Computed values

C12H8AgN5O3 [C2], at a pressure of 3 GPa by HISS+SOC → calculated band gap E_g 3.49 eV
Au3TaS3Te [R3m] by DFT-PBEsol (remark: doubtful) → static dielectric constant ε_0 8.7
RbRuF6 (rubidium hexafluororuthenate(V)) [R-3m] by DFT-HSE06 → average volume per atom 17.1 A^3/atom
Zn2Sn2HgTe5 [P1] by DFT-PBEsol → enthalpy of formation -0.19 eV per atom